| formula | space group | case | functional | remark | result |
|---|---|---|---|---|---|
| Hf2IrAl3 | R-3m | neutral Hf-on-Ir antisite, 24-atom cell | OFR2 | - | density of states N(E) averaged over approximately E_F ± 0.4 eV 0.718 states/eV per atom |
| SrMg2PtGe | I4mm | neutral Ge vacancy, 25-atom cell | hybrid DFT (HSE06) | - | density of states N(E) averaged over approximately E_F ± 0.4 eV 0.337 states/eV per atom |
| CsCl-type RuSi | Pm-3m | Mn substituting for Si, 1 in 16 | DFT (PBEsol) | - | density of states N(E) averaged over approximately E_F ± 0.4 eV 0.203 states/eV per atom; spin polarisation of the electronic states near the Fermi level 25.66 %; net spin magnetisation per cell 3.708 μB; largest on-site spin moment 3.280 μB |
| B2 Ca3 Ge1 Pd9 | #147 | - | SOGGA | - | density of states N(E) averaged over approximately E_F ± 0.4 eV 0.337 states/eV per atom |
| Al11 Hf5 | #99 | substitutional tin on the aluminum site (Sn_{Al}) (site 2 of 7), 1-in-22 replacement | hybrid DFT (HSE06) | - | density of states N(E) averaged over approximately E_F ± 0.4 eV 0.294 states/eV per atom |
| Ca2 Ir1 La1 Sr1 | #10 | substitutional rhodium on the iridium site (Rh_{Ir}), 1-in-6 replacement | hybrid DFT (HSE06) | - | density of states N(E) averaged over approximately E_F ± 0.4 eV 0.621 states/eV per atom |
| PdNb2Se6 | C2/m | - | rVV10 | - | density of states N(E) averaged over approximately E_F ± 0.4 eV 0.246 states/eV per atom |
| Pt2Au4GaSn5 | P1 | far pair | HSEsol | - | density of states N(E) averaged over approximately E_F ± 0.4 eV 0.308 states/eV per atom |
| rhombohedral Bi | R-3m | - | rev-vdW-DF2 | doubtful | density of states N(E) averaged over approximately E_F ± 0.4 eV 0.203 states/eV per atom |
| La2AsSe | P4/mmm | neutral La vacancy (next to 2 As and 4 Se), 32-atom cell | DFT (LDA) | - | density of states N(E) averaged over approximately E_F ± 0.4 eV 0.305 states/eV per atom |
| W3VS7Te | P1 | Sb substituting for W (next to 6 S), 1 in 6 | HSEsol | - | density of states N(E) averaged over approximately E_F ± 0.4 eV 0.152 states/eV per atom |
| Ta2AlC MAX phase | #194 | substitutional iron on the aluminum site (Fe_{Al}), 1-in-8 replacement | DFT (PBEsol) | - | density of states N(E) averaged over approximately E_F ± 0.4 eV 0.379 states/eV per atom; spin polarisation of the electronic states near the Fermi level -5.87 %; largest on-site spin moment 2.675 μB |
| BaIrNiAs2 | I-4m2 | neutral Ni vacancy, 25-atom cell | DFT (LDA) | - | density of states N(E) averaged over approximately E_F ± 0.4 eV 0.785 states/eV per atom |
| Rh2 Ru1 Zr3 | #164 | substitutional hafnium on the zirconium site (Hf_{Zr}) (next to 5 Rh and 3 Ru), 1-in-18 replacement | DFT (LDA) | - | density of states N(E) averaged over approximately E_F ± 0.4 eV 0.877 states/eV per atom |
| Ba2 Co4 La2 O11 | #47 | neutral oxygen vacancy (V_{O}) (site 4 of 6), 38-atom simulation cell | DFT (r2SCAN) | - | density of states N(E) averaged over approximately E_F ± 0.4 eV 0.299 states/eV per atom; spin polarisation of the electronic states near the Fermi level -50.98 %; net spin magnetisation per cell 22.63 μB; largest on-site spin moment 2.624 μB |
| Ni1 Si1 Zr1 | #62 | neutral native nickel interstitial (Ni_{i}), 24-atom simulation cell | DFT (r2SCAN) | doubtful: the average over energy may be far from the value at the Fermi level itself, and can even change the other way | density of states N(E) averaged over approximately E_F ± 0.4 eV 0.480 states/eV per atom |